PBEsol ΔSCF on r2SCAN+rVV10 geometries run on OH-terminated m-HfO₂(001) (7.6 bridging OH nm⁻²), Hf atom (in C6H18HfN3; bonded to 3 N, and to 3 O of the surface) of the adsorbed product of the step O-H* + Hf(NMe2)4 → O-Hf(NMe2)3* + HNMe2, θ = 0.95 nm⁻² (remark: not checked against measurements; the product may have lower forms; less sure for a transition metal in a compound) finished: Hf 4f7/2 core-level shift referenced to Hf bound to 4 N in gaseous TDMAH = 0.31 eV